{"compound": "β-Si3N4(0001) terminated with 6.0 NH2 and 6.0 NH groups per nm²", "system": "reaction N-H* + AlH3(NEtMe2) → N-AlH2(NEtMe2)* + H2 (first ligand exchange), 1.50 nm² cell", "method": "HSE06-D3(BJ)//r²SCAN+rVV10", "computed energy gap of the unreacted thin slab including surface states [eV]": 4.14, "highest occupied level of the slab relative to the vacuum level before the reaction [eV]": -4.87, "lowest unoccupied eigenvalue of the slab prior to the step (E_vac = 0) [eV]": -0.73, "computed thin-slab Eg at the TS including surface states [eV]": 3.80, "computed band gap of the thin slab after the reaction step (surface states included, any gas-phase product removed) [eV]": 3.97, "energy of the slab's highest occupied state with respect to vacuum after reaction and desorption of any gaseous byproduct [eV]": -4.52}
{"compound": "Al2SbAs", "space_group": "P-4m2", "system": "Si on Al's site, an ordered alloy", "method": "r²SCAN+rVV10 with HSE06 band edges", "remark": "this method missed its lab check", "most positive stable charge state [e]": 1, "lowest charge state that is stable [e]": 0.00}